DFT results

Crystal & Symmetry & System & Method & Remark & Result \\
\hline
Y-Cu-Al compound YCuAl₅ & P4/mmm, No. 123 & - & DFT (r2SCAN) & - & minimum optical phonon frequency ω_min at the Γ point (imaginary modes negative) 142.5 1/cm \\
In-Pd-Ni compound In₂PdNi & P4/mmm, No. 123 & +6.75% shear strain between [001] and [100] & DFT (r2SCAN) & - & minimum optical phonon frequency ω_min at the Γ point (imaginary modes negative) 46.25 1/cm \\
magnesium cadmium mercury telluride Mg₂Cd₂HgTe₅ & R3m, No. 160 & -3.6% biaxial strain in the (0001) plane & DFT (r2SCAN) & - & minimum optical phonon frequency ω_min at the Γ point (imaginary modes negative) 17.03 1/cm \\
vanadium cobalt antimonide VCoSb & F4̄3m, No. 216 & at 2.5 GPa & MACE-MPA-0 (machine-learned potential) & - & minimum optical phonon frequency ω_min at the Γ point (imaginary modes negative) 172.1 1/cm \\
magnesium telluride & R3̄m, No. 166 & +1% biaxial strain in the (0001) plane & HSE06+D3(BJ) & - & minimum optical phonon frequency ω_min at the Γ point (imaginary modes negative) 63.59 1/cm \\
CdSiCl₆ & R3̄, No. 148 & - & DFT (r2SCAN) & - & minimum optical phonon frequency ω_min at the Γ point (imaginary modes negative) 70.85 1/cm; mean high-frequency relative permittivity 3.685; isotropically averaged refractive index n(λ → ∞) 1.920; extraordinary minus ordinary refractive index 0.045 \\
Ti₂Ta₂CN & Imm2, No. 44 & - & PET-OMat-S (machine-learned potential) & - & minimum optical phonon frequency ω_min at the Γ point (imaginary modes negative) 118.1 1/cm \\
magnesium dioxide & Cmcm, No. 63 & - & hybrid DFT (HSE06) & - & minimum optical phonon frequency ω_min at the Γ point (imaginary modes negative) -142.2 1/cm \\
indium platinum silicide InPt₂Si₂ & C2/m, No. 12 & - & DFT (PBEsol) & - & minimum optical phonon frequency ω_min at the Γ point (imaginary modes negative) 56.67 1/cm \\
LuHAt₂ & P6₃/mmc, No. 194 & at 4 GPa & rVV10 & - & minimum optical phonon frequency ω_min at the Γ point (imaginary modes negative) 20.14 1/cm \\
ordered Sn₀.₁₂₅Ge₀.₆₂₅Si₀.₂₅ & Cmm2, No. 35 & +4.5% biaxial strain in the (001) plane & DFT (r2SCAN) & - & minimum optical phonon frequency ω_min at the Γ point (imaginary modes negative) 77.78 1/cm \\
ZnPb₃Se₂Te₂ & R3m, No. 160 & - & PET-MAD-S 1.6 (machine-learned potential) & - & minimum optical phonon frequency ω_min at the Γ point (imaginary modes negative) -25.70 1/cm \\
In2AlP2Sb & P3m1 & - & hybrid DFT (HSE06) & - & minimum optical phonon frequency ω_min at the Γ point (imaginary modes negative) 42.61 1/cm \\
silver aluminium oxide & I4̄2d, No. 122 & - & DFT (r2SCAN) & - & minimum optical phonon frequency ω_min at the Γ point (imaginary modes negative) 59.61 1/cm; average lattice thermal conductivity at room temperature 1.996 W m⁻¹ K⁻¹; lattice contribution to the thermal conductivity normal to the c axis at room temperature 2.036 W m⁻¹ K⁻¹; κ_ph ∥ c at room temperature 1.917 W m⁻¹ K⁻¹; average lattice thermal conductivity of the isotopically pure crystal at room temperature 2.000 W m⁻¹ K⁻¹ \\
B3 beryllium monosulfide & - & +1% biaxial strain in the (110) plane & DFT (PBEsol) & - & minimum optical phonon frequency ω_min at the Γ point (imaginary modes negative) 560.1 1/cm \\
Cd₇S₂Se₂Te₃ & R3m, No. 160 & on the lattice of Hg7S2Se2Te3 & Stillinger-Weber (force field) & - & minimum optical phonon frequency ω_min at the Γ point (imaginary modes negative) 26.21 1/cm \\
Sc-Pd-Co-Ga compound ScPdCoGa & F4̄3m, No. 216 & - & DFT (r2SCAN) & not the ground state & minimum optical phonon frequency ω_min at the Γ point (imaginary modes negative) 154.0 1/cm \\
CdK₂SiS₄ & C2, No. 5 & - & DFT (r2SCAN) & - & minimum optical phonon frequency ω_min at the Γ point (imaginary modes negative) 63.48 1/cm; mean high-frequency relative permittivity 4.002; isotropically averaged refractive index n(λ → ∞) 2.000 \\
chalcopyrite MgSiAs2 & I-42d & -0.8% biaxial strain in the (100) plane & DFT (r2SCAN) & - & minimum optical phonon frequency ω_min at the Γ point (imaginary modes negative) 84.63 1/cm; average lattice thermal conductivity at room temperature 20.57 W m⁻¹ K⁻¹; lattice contribution to the thermal conductivity normal to the c axis at room temperature 20.62 W m⁻¹ K⁻¹; κ_ph ∥ c at room temperature 20.46 W m⁻¹ K⁻¹; average lattice thermal conductivity of the isotopically pure crystal at room temperature 20.81 W m⁻¹ K⁻¹ \\
rubidium lithium arsenide RbLi₂As & R3̄m, No. 166 & - & vdW-DF2 & - & minimum optical phonon frequency ω_min at the Γ point (imaginary modes negative) 41.07 1/cm \\
tantalum molybdenum nitride Ta₂MoN₃ & R32, No. 155 & +2% uniaxial strain along [0001], other dimensions held & DFT (PBEsol) & - & minimum optical phonon frequency ω_min at the Γ point (imaginary modes negative) 194.2 1/cm \\
δ-WN & P-6m2 & +2.25% shear strain between [0001] and [1-100] & DFT (r2SCAN) & - & minimum optical phonon frequency ω_min at the Γ point (imaginary modes negative) 441.4 1/cm \\
barium tin vanadium oxide BaSnV₂O₈ & P3̄m1, No. 164 & - & HISS+SOC & - & minimum optical phonon frequency ω_min at the Γ point (imaginary modes negative) 21.35 1/cm \\
lanthanum rhodium silicide LaRhSi & P4/nmm, No. 129 & - & DFT (PBEsol) & - & minimum optical phonon frequency ω_min at the Γ point (imaginary modes negative) 96.00 1/cm \\
Ga₅InP₃Sb₃ & P3m1, No. 156 & - & DFT (r2SCAN) & - & minimum optical phonon frequency ω_min at the Γ point (imaginary modes negative) 28.13 1/cm \\
TiNb₃CN₂ & Immm, No. 71 & - & DFT (PBEsol) & - & minimum optical phonon frequency ω_min at the Γ point (imaginary modes negative) 151.4 1/cm; electron-phonon coupling strength λ 0.623; electron mean free path λ (300 K) 3.427 nm \\
Ir3Cu & R-3m & - & MACE-MPA-0 (machine-learned potential) & - & minimum optical phonon frequency ω_min at the Γ point (imaginary modes negative) 73.57 1/cm \\
lead cadmium tin telluride Pb₂CdSnTe₄ & R3̄m, No. 166 & - & DFT-LDA & - & minimum optical phonon frequency ω_min at the Γ point (imaginary modes negative) 41.84 1/cm \\
strontium lanthanum tantalum selenide Sr₂LaTaSe₆ & R3̄, No. 148 & - & DFT (r2SCAN) & - & minimum optical phonon frequency ω_min at the Γ point (imaginary modes negative) 38.51 1/cm \\
Zr-Nb-W-Pd compound ZrNbWPd & Immm, No. 71 & -2% uniaxial strain along [010] & DFT (r2SCAN) & - & minimum optical phonon frequency ω_min at the Γ point (imaginary modes negative) 60.95 1/cm \\
NbO & Pm-3m & - & DFT (PBEsol) & - & minimum optical phonon frequency ω_min at the Γ point (imaginary modes negative) 163.8 1/cm \\
FeSr₂O₂F₂ & I4/mmm, No. 139 & - & DFT (PBEsol) & - & minimum optical phonon frequency ω_min at the Γ point (imaginary modes negative) 119.3 1/cm \\